First-principles data

When CaLa2ScTe4 (P2/m) is calculated with r2SCAN+rVV10, the wavelength of the dip in R(λ) is 560 nm and the reflectance R(λ_dip) is 12 %. When Hf4RhGa (I422) is calculated with r2SCAN, the wavelength of the dip in R(λ) is 460 nm and the reflectance R(λ_dip) is 47 %. When CsCl-type EuCd is calculated with r2SCAN, the wavelength of the dip in R(λ) is 570 nm and the reflectance R(λ_dip) is 44 %. We ran r2SCAN on Y6N3SeS2 (C2/m) and found that its wavelength of the dip in R(λ) is 490 nm and its reflectance R(λ_dip) is 10 %. We ran r2SCAN on CaAgSn2 (Cmcm) and found that its wavelength of the dip in R(λ) is 520 nm and its reflectance R(λ_dip) is 50 %. We ran r2SCAN on Sc4TaN5 (Immm) and found that its wavelength of the dip in R(λ) is 500 nm and its reflectance R(λ_dip) is 10 %. When Sr2NiZn3 (Pmm2) is calculated with r2SCAN, the wavelength of the dip in R(λ) is 420 nm and the reflectance R(λ_dip) is 55 %. We ran r2SCAN on V2WB6 (P6/mmm) and found that its wavelength of the dip in R(λ) is 460 nm and its reflectance R(λ_dip) is 50 %. We ran r2SCAN on Y2Ir4InSi3 (P-4m2) and found that its wavelength of the dip in R(λ) is 570 nm and its reflectance R(λ_dip) is 49 %. When Y2ZnGa3 (P3m1) is calculated with r2SCAN, the wavelength of the dip in R(λ) is 720 nm and the reflectance R(λ_dip) is 48 %. When Ba5Si4 (C2/m) is calculated with r2SCAN, the wavelength of the dip in R(λ) is 470 nm and the reflectance R(λ_dip) is 39 %. We ran r2SCAN on Y3MgSc3S8 (R-3m) and found that its wavelength of the dip in R(λ) is 510 nm and its reflectance R(λ_dip) is 3 %. We ran r2SCAN on RbPtSi (Cmce) and found that its wavelength of the dip in R(λ) is 430 nm and its reflectance R(λ_dip) is 34 %. We ran r2SCAN on sodium thallide (P63/mmc) and found that its wavelength of the dip in R(λ) is 480 nm and its reflectance R(λ_dip) is 53 %. When K2Mg5Pb3 (I4/mmm) is calculated with r2SCAN, the wavelength of the dip in R(λ) is 480 nm and the reflectance R(λ_dip) is 54 %. When Rb9Au3O2 (P-3m1) is calculated with r2SCAN, the wavelength of the dip in R(λ) is 610 nm and the reflectance R(λ_dip) is 5 %. When GaRh2Se4 (Fd-3m) is calculated with r2SCAN, the wavelength of the dip in R(λ) is 610 nm and the reflectance R(λ_dip) is 38 %. When BaSrCa2Au (P4/mmm) is calculated with r2SCAN, the wavelength of the dip in R(λ) is 480 nm and the reflectance R(λ_dip) is 53 %. We ran r2SCAN on YAcCu2Ge2 (P-3m1) and found that its wavelength of the dip in R(λ) is 410 nm and its reflectance R(λ_dip) is 36 %. When SrCu2P2 (I4/mmm) is calculated with r2SCAN, the wavelength of the dip in R(λ) is 470 nm and the reflectance R(λ_dip) is 41 %. We ran r2SCAN+rVV10 on TiTaTe4 (P2/m) and found that its wavelength of the dip in R(λ) is 590 nm and its reflectance R(λ_dip) is 27 %. When CaYS2 (P63/mmc) is calculated with r2SCAN, the wavelength of the dip in R(λ) is 480 nm and the reflectance R(λ_dip) is 6 %. When Sc6CuSe2 (P-62m) is calculated with r2SCAN, the wavelength of the dip in R(λ) is 460 nm and the reflectance R(λ_dip) is 37 %. When B2 TiPt (Pm-3m) is calculated with r2SCAN, the wavelength of the dip in R(λ) is 550 nm and the reflectance R(λ_dip) is 29 %.